First-principles data

Task: estimate the r²SCAN+rVV10 result for I4/mmm TiAl<sub>3</sub>(001) deposited on I4<sub>1</sub>/amd Mg<sub>2</sub>NF(001) (remark: this method failed a lab check: work of separation).
Answer: interface separation energy 1.14 J m-2

Task: estimate the r²SCAN+rVV10 result for Mg(0001) bonded to AlN(10−10) (remark: this method failed its lab check).
Answer: work of interfacial separation per unit area 1.54 J m-2, min(W<sub>sep</sub>, 2γ_metal) 1.33 J m-2 and angle of contact 0 degrees

Task: estimate the r²SCAN+rVV10 result for I4/mcm CuAl<sub>2</sub>(101) deposited on P2<sub>1</sub>/c La<sub>2</sub>SiO<sub>5</sub>(10-1) (remark: this method failed a lab check: work of separation).
Answer: interface separation energy 1.16 J m-2

Q: What does r²SCAN+rVV10 give for P4<sub>2</sub>/nmc Zn<sub>3</sub>P<sub>2</sub>(100) deposited on Fm-3m SrF<sub>2</sub>(110)?
A: The interface separation energy is 0.79 J m-2, the shortest interatomic distance across the interface is 2.03 Å and the interfacial dipole is 2.45 eV.

Task: estimate the r²SCAN+rVV10 result for P3<sub>1</sub>21 Te(10-10) deposited on P6<sub>3</sub>mc BeO(11-20).
Answer: interface separation energy 0.27 J m-2, shortest interatomic distance across the interface 3.13 Å and interfacial dipole -0.13 eV

Task: estimate the r²SCAN+rVV10 result for C2/m TiO(20-1) on Fm-3m TiN(100).
Answer: interface separation energy 3.57 J m-2, shortest interatomic distance across the interface 2.07 Å and ΔΦ (TiO relative to TiN) -0.07 eV

Q: What does r²SCAN+rVV10 give for Pnna BiTaO<sub>4</sub>(010) deposited on F-43m BN(110)?
A: The interface separation energy is 0.33 J m-2, the shortest interatomic distance across the interface is 2.97 Å and the interfacial dipole is -0.38 eV.

Q: What does r²SCAN+rVV10 give for P4<sub>1</sub>2<sub>1</sub>2 SiO<sub>2</sub>(101) deposited on R-3m Ca<sub>2</sub>PI(0001)?
A: The interface separation energy is 1.48 J m-2, the shortest interatomic distance across the interface is 2.15 Å and the interfacial dipole is 1.89 eV.